At the r2SCAN level, an O atom (bonded to 1 Ga and 3 Zn; to 1 Ga and 2 Zn without the defect; 3.58 Å from the defect) at an O vacancy holding one H (charge -1; as H on metal; the missing O was bonded to 2 Ga and 1 Zn; nearest metals Zn at 1.8 Å, Ga at 1.9 Å, Ga at 2.1 Å, Zn at 2.7 Å and Ga at 3.4 Å) in amorphous Ga-Zn oxide (Ga:Zn = 1:2) (remark: such values missed their lab check; a learned potential made the glass; metals trap two of the electrons, and in HSE06 such forms are almost never as stable as charge +1) shows a ¹⁷O QCC (C_Q) of 3.46 MHz and a quadrupole asymmetry parameter η of 0.23.
At the r²SCAN+rVV10 level, Hf(NMe2)4 adsorbed on fluorinated rutile SnO2(110), with 4.7 terminal F and 4.7 bridging F per nm² (molecular adsorption, coverage 0.78 nm⁻²) (remark: a lower structure may have been missed; at best metastable, as a reacted form is lower in r2SCAN+rVV10) shows a non-local van der Waals contribution to the adsorption energy of -0.83 eV.
According to r²SCAN+rVV10, the layered Ruddlesden-Popper perovskite Ba4Ti3O10 (stress-free, space group Fmm2) (remark: not checked against measurements) has an O character of the VBM of 0.98, a fractional contribution of titanium to the conduction band edge of 0.90 and a fractional contribution of oxygen to the conduction band edge of 0.09.
According to PW6B95-D3(BJ)//ωB97X-D3(BJ), the gas-phase addition MoO2Cl2 + GeH4 → Mo(GeH3O)(OH)Cl2 (remark: not checked against measurements) has a ΔH‡(298 K) relative to separated reactants on the singlet surface of 156.6 kJ/mol.
At the harmonic transition-state theory on RPBE//rev-vdW-DF2 level, O2* dissociation to 2 O* on Ir(211) pre-covered with 9.1 O atoms/nm² (slab area 1.09 × 10⁻¹⁴ cm² per cell) (remark: the layer rearranges into a higher form than its reference, and a lower one may exist; the layer has a lower arrangement that the search missed; the search may have missed a lower arrangement of the layer) shows a log10 of the forward rate coefficient in s⁻¹ at 200 °C of 10.7, a log10 of the forward rate coefficient in s⁻¹ at 300 °C of 11.1, a log10 of the forward rate coefficient in s⁻¹ at 400 °C of 11.4 and a log10 of the backward rate constant in site⁻¹ s⁻¹ at 300 °C and unit coverages of 0.2.
At the HSE06 level, Mg on Si's site next to O on C's site in 4H-SiC (space group P63mc) (4H polytype, charge -1, spin 1/2, on the hexagonal site of C and the quasi-cubic site of Si, about Cs symmetry, nucleus: C with 4 Si at 1.88 to 1.89 Å, 4.45 Å from the atom with the most spin, mean of 2 alike) shows an isotropic ¹³C hyperfine coupling constant of 23.8 MHz, a b(¹³C) (where A∥ = a + 2b) of 1.69 MHz, a net spin within the atom's Voronoi cell of 0.018 electrons, a PAW-sphere s spin population of the atom of 0.003 electrons and a p contribution to the site's PAW-sphere spin magnetisation of 0.009 electrons.
At the binary-encounter-Bethe (BEB) theory on G0W0 levels//ωB97X-D3(BJ) level, gaseous Te(NH2)2 (name: diamidotellurium) (remark: not checked against measurements) shows an electron energy at the peak of the ionisation cross section of 64 eV.
According to r²SCAN+rVV10, Y_1 on monolayer WS2 has a shortest distance to an S atom at the transition state of the lowest-barrier hop of 2.51 Å, a transition-state height above the clean surface's topmost atom, for the lowest-barrier hop of 1.79 Å, a Bader charge at the transition state for the most favourable hop of 1.24 e and a magnitude of the adatom's Hirshfeld spin moment at the transition state of the lowest-barrier hop of 1.22 μB.